[HSE06 ΔSCF on r2SCAN+rVV10 geometries] hydroxylated α-Al2O3(0001), with 15.3 bridging OH per nm², C atom (in a molecule with no bond to the surface; bonded to 2 H and 2 C; one of 2 alike) of intact adsorbed (benzene)(1,3-cyclohexadiene)ruthenium, coverage 0.73 per nm² (remark: its lab check passed, but had no case like this): C 1s core-level binding energy (CLBE, from the surface's pre-adsorption vacuum level, aligned to one measured peak) = 289.00 eV
[PBEsol on HSE06 geometries] HfSiO4 (I41/amd), Ni on Hf's site, charge -2, spin 1, about C2v symmetry, nucleus: Si with 4 O at 1.61 to 1.63 Å, 2.71 Å from the atom with the most spin: ∫(ρ↑ − ρ↓) dV over the atom's Voronoi cell = 0.003 electrons
[r2SCAN on r2SCAN+rVV10 geometries] α-cristobalite SiO2(101) with 4.9 Q³ silanols/nm², Cl atom (in Cl2Sb; bonded to Sb; one of 2 alike) of the adsorbed product of the step O-H* + SbCl3 → O-SbCl2* + HCl, coverage 0.61 × 10¹⁴ cm⁻² (remark: the product may have lower forms): atoms-in-molecules (AIM) charge on Cl in the ground state = -0.57 e, range of initial-state Cl 2p3/2 core-level shifts among like atoms (max − min) = 0.12 eV
[LAK on r2SCAN geometries] amorphous InGaO_x (In/Ga = 2/1), O atom (bonded to 4 In at 2.11 to 2.18 Å) (the lower in coupling of 2 such), melt-quench model no. 5, without defects (remark: such values missed their lab check; a learned potential made the glass): ¹⁷O quadrupolar coupling constant C_Q = 2.00 MHz
[harmonic transition-state theory on optB88-vdW//rev-vdW-DF2] reaction Ir(EtCp)(cod)* → Ir(EtCp)* + cod* on Ir(111) precovered with 1.2 (EtCp) per nm², 1.61 nm² cell, cod: 1,5-cyclooctadiene (remark: the same calculation in rev-vdW-DF2 missed its lab check on clean surfaces' barriers; a lower path, on which other bonds change too, may exist; DFT didn't follow the whole path; may be too fast, as any rise to the separated fragments isn't counted): log10 of the forward rate constant in s⁻¹ at 200 °C = -9.2, log10 of the forward rate constant in s⁻¹ at 300 °C = -5.3, log10 of the forward rate constant in s⁻¹ at 400 °C = -2.6, log10(reaction probability per collision from the gas) at 300 °C, site blocking by the layer ignored = -9.1
[r2SCAN+rVV10] polar orthorhombic (Pca21) HfO2 with Ca on 6.25% of the cation sites and W on 6.25% of the cation sites, stress-free, one quasi-random Hf28Ca2W2O64 cell, single domain, axis 1 the long one and 3 along the polarization as counted from fluorite (remark: not checked against measurements): stiffness matrix element C11 = 366 GPa, stiffness matrix element C22 = 390 GPa, stiffness matrix element C33 = 380 GPa, stiffness matrix element C23 = 127 GPa, stiffness matrix element C13 = 108 GPa, stiffness matrix element C12 = 140 GPa
[TASK on r2SCAN+rVV10 geometries] wurtzite-type Al0.67Sc0.33N(0001) capacitor with Ti-terminated TiN(111) electrodes at zero bias, 8 cation planes thick, ordered alloy with zigzag chains of the rarer cation, rock-salt TiN strained to fit the film, abrupt single-domain model, with Hf in place of all the outermost cations at its top interface, polarized toward the top interface (remark: the same calculation in HSE06 missed its lab check; the electrode is strained by up to 5.6%): EC − EF at the interface that the polarisation points away from = 0.74 eV, φBn at the interface where P points from the film into the electrode = 1.20 eV, hole barrier height for polarization directed away from the interface = 3.15 eV, φBp at the interface where P points from the film into the electrode = 2.69 eV
[DD-PBE0 on HSE06 geometries] ordered Hf0.5Zr0.5O2 (Pc), substitutional Ti impurity at the Hf site complexed with a substitutional F impurity at the O site, polar orthorhombic phase, alternating Hf/Zr (001) layers, charge state 0, S = 1/2, O site coordinated by 2 Hf and 1 Zr (average distance 2.11 Å), approximately C1 symmetry: total net spin on fluorine atoms = 0.01 electrons, total net spin on hafnium atoms = 0.00 electrons, total net spin on oxygen atoms = 0.07 electrons, total net spin on titanium atoms = 0.90 electrons, total net spin on zirconium atoms = 0.01 electrons
[HISS] C-type yttrium oxide, substitutional N impurity at the O site, N↑ − N↓ equivalent to 1 μB at q = +4 and 2 μB at q = +3, higher-lying local minimum at q = +3 (remark: it has rearranged away from the named sites; one charge is never the lowest (negative U); this method missed its lab check): ε(4+/3+) − Ev = 3.44 eV, Ec − ε(4+/3+) = 2.99 eV
[r²SCAN] hexagonal La2O3 (P-3m1), Y on La's site next to interstitial O, charge +2, on the O site with 4 La at 2.37 to 2.45 Å, atom: O with 1 O at 1.47 Å, 1 Y at 2.33 Å and 3 La at 2.48 to 3.21 Å, part of the defect: QTAIM atomic charge of O in the ground state = -0.77 e
[DD-r2SCAN] sinoite (disilicon dinitride oxide), N vacancy complexed with a substitutional C impurity at the N site, most stable geometry for each charge state (remark: the pair may not be bound; not checked against measurements): lowest eigenvalue of the elastic dipole tensor in charge state -2, with the Fermi level at the VBM (positive for lattice expansion) = -9.7 eV, elastic dipole P_mid (intermediate eigenvalue, positive for outward expansion of the crystal), charge -2, EF = VBM = 8.9 eV, largest principal value of the elastic dipole tensor in charge state -2 with the Fermi level at the VBM (positive for lattice expansion) = 26.7 eV
[r2SCAN with semicore states] amorphous Ga2O3 (a-Ga2O3), O atom (bonded to 3 Ga at 1.84 to 1.93 Å), melt-quench model no. 5, without defects (remark: such values missed their lab check; a learned potential made the glass): ¹⁷O quadrupolar coupling constant C_Q = 6.24 MHz